Calculated properties

HSE06 at r2SCAN's lattice run on monoclinic zirconium dioxide, Si_Zr-V_Zr complex, C1 geometry, q = -4 finished: average distance between the defect Si atom and 2 neighboring O atoms = 1.580 Å
DFT-r2SCAN run on ordered Hf₀.₅Zr₀.₅O₂ (space group Pc, No. 7), N_O-Si_Hf complex, polar o-phase, alternating Hf/Zr (001) layers, q = -1, 4-coordinate O site, defect point group C1 finished: average distance between the defect Si atom and 2 neighboring O atoms = 1.641 Å, N–Si bond length at the defect = 1.674 Å, total spin moment m_spin = 0 μ_B